DFT results

Ag8Sn (#139); SOGGA11; E_form -0.04 eV per atom